Simulation summary

r2SCAN + spin-orbit coupling gives n-type carriers in lucabindiite (KAs$_4$O$_6$Cl) a thermopower S with 1e+18 carriers/cm³ at 300 K of -588 μV/K, a thermopower S with 1e+19 carriers/cm³ at 300 K of -391 μV/K, a thermopower S with 1e+20 carriers/cm³ at 300 K of -206 μV/K and a thermopower S with 1e+21 carriers/cm³ at 300 K of -84 μV/K. r2SCAN + spin-orbit coupling gives electrons in GeSb4S7 [P21/m] a thermopower S with 1e+18 carriers/cm³ at 300 K of -445 μV/K, a thermopower S with 1e+19 carriers/cm³ at 300 K of -254 μV/K, a thermopower S with 1e+20 carriers/cm³ at 300 K of -94 μV/K and a thermopower S with 1e+21 carriers/cm³ at 300 K of -30 μV/K. r2SCAN + spin-orbit coupling predicts that n-type carriers in CuGeAsS [R3m, no. 160] (remark: The undoped crystal's own electrons and holes change the coefficient by 10 μV/K or more up to 10¹⁹ per cm³ at 300 K, up to 10²⁰ at 600 K and up to 10²⁰ at 900 K, and the second set's often at heavier doping and lower temperature too. Those values hang on the overlap, and on giving electrons and holes the same relaxation time. r2SCAN can close a real gap. HSE06 gives these bands a gap of 0.40 eV) has a thermopower S with 1e+18 carriers/cm³ at 300 K of -71 μV/K, a thermopower S with 1e+19 carriers/cm³ at 300 K of -85 μV/K, a thermopower S with 1e+20 carriers/cm³ at 300 K of -93 μV/K and a thermopower S with 1e+21 carriers/cm³ at 300 K of -29 μV/K. r2SCAN + spin-orbit coupling predicts that valence-band holes in beta-potassium silanide has a thermopower S with 1e+18 carriers/cm³ at 300 K of 663 μV/K, a thermopower S with 1e+19 carriers/cm³ at 300 K of 465 μV/K, a thermopower S with 1e+20 carriers/cm³ at 300 K of 267 μV/K and a thermopower S with 1e+21 carriers/cm³ at 300 K of 78 μV/K. HSE06 + spin-orbit coupling predicts that n-type carriers in YTa$_3$O$_9$ [P2$_1$/m, no. 11] has a thermopower S with 1e+18 carriers/cm³ at 300 K of -554 μV/K, a thermopower S with 1e+19 carriers/cm³ at 300 K of -360 μV/K, a thermopower S with 1e+20 carriers/cm³ at 300 K of -189 μV/K and a thermopower S with 1e+21 carriers/cm³ at 300 K of -64 μV/K. HSE06 + spin-orbit coupling gives n-type carriers in Ga$_2$Ti$_2$O$_7$ [P2$_1$/c, no. 14] a thermopower S with 1e+18 carriers/cm³ at 300 K of -723 μV/K, a thermopower S with 1e+19 carriers/cm³ at 300 K of -525 μV/K, a thermopower S with 1e+20 carriers/cm³ at 300 K of -328 μV/K and a thermopower S with 1e+21 carriers/cm³ at 300 K of -141 μV/K. r2SCAN + spin-orbit coupling predicts that valence-band holes in strontium niobium oxynitride (SrNbO$_2$N) [Ima2, no. 46] (remark: The undoped crystal's own electrons and holes change the coefficient by 10 μV/K or more up to 10¹⁹ per cm³ at 900 K, and the second set's often at heavier doping and lower temperature too. Those values hang on the gap, and on giving electrons and holes the same relaxation time. r2SCAN usually makes a gap too narrow. HSE06 gives these bands a gap of 1.37 eV) has a thermopower S with 1e+18 carriers/cm³ at 300 K of 583 μV/K, a thermopower S with 1e+19 carriers/cm³ at 300 K of 385 μV/K, a thermopower S with 1e+20 carriers/cm³ at 300 K of 193 μV/K and a thermopower S with 1e+21 carriers/cm³ at 300 K of 40 μV/K. r2SCAN + spin-orbit coupling predicts that valence-band holes in pyrite-type platinum diarsenide (remark: The undoped crystal's own electrons and holes change the coefficient by 10 μV/K or more up to 10¹⁹ per cm³ at 600 K and up to 10¹⁹ at 900 K, and the second set's often at heavier doping and lower temperature too. Those values hang on the gap, and on giving electrons and holes the same relaxation time. r2SCAN usually makes a gap too narrow. HSE06 gives these bands a gap of 0.64 eV) has a thermopower S with 1e+18 carriers/cm³ at 300 K of 525 μV/K, a thermopower S with 1e+19 carriers/cm³ at 300 K of 329 μV/K, a thermopower S with 1e+20 carriers/cm³ at 300 K of 149 μV/K and a thermopower S with 1e+21 carriers/cm³ at 300 K of 47 μV/K. r2SCAN + spin-orbit coupling predicts that n-type carriers in lead diselenide (PbSe$_2$) [Pa$\bar{3}$, no. 205] (remark: The undoped crystal's own electrons and holes change the coefficient by 10 μV/K or more up to 10¹⁹ per cm³ at 600 K and up to 10²⁰ at 900 K, and the second set's often at heavier doping and lower temperature too. Those values, of which some even have their sign reversed, hang on the gap, and on giving electrons and holes the same relaxation time. r2SCAN usually makes a gap too narrow. HSE06 gives these bands a gap of 0.32 eV) has a thermopower S with 1e+18 carriers/cm³ at 300 K of -177 μV/K, a thermopower S with 1e+19 carriers/cm³ at 300 K of -103 μV/K, a thermopower S with 1e+20 carriers/cm³ at 300 K of -158 μV/K and a thermopower S with 1e+21 carriers/cm³ at 300 K of -94 μV/K. HSE06 + spin-orbit coupling predicts that n-type carriers in NbRhSi [Pnma, no. 62] has a thermopower S with 1e+18 carriers/cm³ at 300 K of 9 μV/K, a thermopower S with 1e+19 carriers/cm³ at 300 K of 9 μV/K, a thermopower S with 1e+20 carriers/cm³ at 300 K of 8 μV/K and a thermopower S with 1e+21 carriers/cm³ at 300 K of -9 μV/K. HSE06 + spin-orbit coupling gives holes in HfZrO4 [P-1] a thermopower S with 1e+18 carriers/cm³ at 300 K of 679 μV/K, a thermopower S with 1e+19 carriers/cm³ at 300 K of 481 μV/K, a thermopower S with 1e+20 carriers/cm³ at 300 K of 287 μV/K and a thermopower S with 1e+21 carriers/cm³ at 300 K of 103 μV/K. HSE06 + spin-orbit coupling gives n-type carriers in BeAs$_2$ [C2/c, no. 15] a thermopower S with 1e+18 carriers/cm³ at 300 K of -521 μV/K, a thermopower S with 1e+19 carriers/cm³ at 300 K of -323 μV/K, a thermopower S with 1e+20 carriers/cm³ at 300 K of -138 μV/K and a thermopower S with 1e+21 carriers/cm³ at 300 K of -45 μV/K.